We ran HSE06 on a (11-20) slab of ordered GeS$_{0.2}$Se$_{0.6}$Te$_{0.2}$ in R3m (film 7.9 angstroms in thickness) and found that its calculated band gap is 1.31 eV.
When a (110) slab of SnInSr$_2$ in Fm-3m (film 11.3 angstroms in thickness) is calculated with GGA-PBEsol, the surface energy is 0.54 J/m2.
When a sheet of MoTiSe$_4$ in Cm (1 layer thick) is calculated with r2SCAN+D3(BJ)-ATM, the density of states within about 0.2 eV of the Fermi level is 0.538 states/eV per atom.
When a (001) slab of Ca$_8$PN$_4$ in F-43m (film 15.7 angstroms in thickness) is calculated with vdW-DF-C09 (remark: doubtful: it includes the strain energy of another functional's geometry), the surface energy is 0.73 J/m2.